oxidative addition reaction PtCl₂(CO)₂ + SiH₂Cl₂ → Pt(SiH₂Cl)Cl₃(CO)₂ in the gas phase / ωB97X-D3(BJ) / ΔS_r(T = 298 K, P = 1 bar): -150.8 J/(mol K) / reaction zero-point energy change ΔE_ZPE: -1.7 kJ/mol